{"compound": "amorphous InGaZnO4", "system": "In atom (bonded to 5 O; 3.87 Å from the defect) at an O vacancy holding one H (charge +1; as H on metal; the missing O was bonded to 1 In, 2 Ga and 1 Zn; nearest metals Ga at 1.8 Å, Zn at 2.1 Å, In at 2.3 Å, Ga at 2.3 Å and Ga at 3.4 Å)", "method": "DFT (r2SCAN)", "remark": "such values missed their lab check, which had only other elements; a learned potential made the glass", "¹¹⁵In NMR quadrupolar coupling parameter C_Q [MHz]": -270, "asymmetry parameter η of the electric field gradient tensor": 0.67}